PET-MAD-S 1.6 (machine-learned potential) gives tetragonal BaInTe₂F (P4/mmm) a G_Hill of 26.30 GPa, a VRH Young's modulus of 66.74 GPa, a C11 of 97.31 GPa, a C12 of 27.74 GPa, a C13 of 19.24 GPa and a C33 of 105.6 GPa.
PET-OMat-S (machine-learned potential) gives hexagonal Ti₃Pd₂PtIn₃ (P6̄2m) (uniaxially strained by +3.6% along [0001], zero transverse strain) a total energy per atom referenced to zero strain of 6.597 meV per atom and a uniaxial stress σ (positive in tension) of 3.246 GPa.